Simulation summary

Within LDA, InAuSb(11$\bar{2}$0) (space group #156) (8.1 Å slab) (remark: doubtful) is found to have a work function Φ of 4.60 eV. Within r²SCAN, the (010) surface of LaIrAl (space group Pnma) (4.2 Å film) is found to have an E$_{surf}$ of 0.94 J/m². Within MACE-MPA-0+D3(BJ) (machine-learned potential), a sheet of GeP (space group P-3m1) (2 layers) is found to have a cleavage energy of 0.60 J/m². A (10$\bar{1}$1) thin film of TaTi$_2$ (~9 Å thick, outermost Ti replaced by Sc) was studied in SOGGA, where its DOS within ~0.2 eV of E$_F$ equals 1.458 states/eV per atom.